## tetragonal Ir4MgZnAl2 intermetallic (space group I4/mmm, no. 139)
HSE06 hybrid DFT results
computed band gap: 0.00 eV

## monoclinic WTaMoCo5 intermetallic (space group Cm, no. 8)
r2SCAN meta-GGA results
remark: without LO-TO splitting
highest zone-center phonon frequency: 277 cm-1

## rhombohedral strontium vanadium antimonide (SrVSb2) (space group R-3m, no. 166)
revTPSS results
remark: doubtful: it includes the strain energy of another functional's geometry
formation energy: -0.38 eV/atom

## orthorhombic Au2CdGeS4 (space group Pmn21, no. 31), +1.6% biaxial strain in the (100) plane
r2SCAN meta-GGA results
longest distance from Cd to its first shell of neighbours: 3.018 Å
strain normal to the (100) plane: -0.984 %

## triclinic Ta4Nb7 intermetallic (space group P-1, no. 2), -0.5% biaxial strain in the (001) plane
r2SCAN meta-GGA results
lattice constant a: 2.854 Å
lattice constant b: 7.154 Å
lattice constant c: 9.837 Å
density: 11.54 g/cm³
mean distance to the nearest neighbour: 2.833 Å
shortest distance from Nb to its first shell of neighbours: 2.816 Å

## cubic tungsten (space group Fd-3m, no. 227)
vdW-DF3-opt2 results
density of states within about 0.2 eV of the Fermi level: 1.393 states/eV per atom

## Co2RhNi2Al5 (space group P4mm)
SevenNet-l3i5 (machine-learned potential) results
lowest optical phonon at the zone centre (negative if imaginary): 71.02 cm⁻¹

## monoclinic C16H10ZnN4S4 (space group C2, no. 5), +1% biaxial strain in the (010) plane
MACE-MPA-0+D3(BJ) (machine-learned potential) results
energy relative to the unstrained cell: 0.132 meV/atom
mean in-plane stress, positive in tension: 0.177 GPa

## tetragonal BaCdPt intermetallic (space group P4/nmm, no. 129)
DFT (PBEsol) results
bulk modulus: 50 GPa

## tetragonal Al7P5As2 (space group I-4m2, no. 119)
HSE06 hybrid DFT results
computed smallest direct gap: 2.233 eV

## rhombohedral HfW2Si2C5 (space group R3m, no. 160)
DFT (PBEsol) results
formation energy: 0.25 eV/atom

## trigonal titanium tungsten nitride (TiWN2) (space group P3m1, no. 156), +1.6% uniaxial strain along [1-100]
LAK results
density of states within about 0.2 eV of the Fermi level: 0.568 states/eV per atom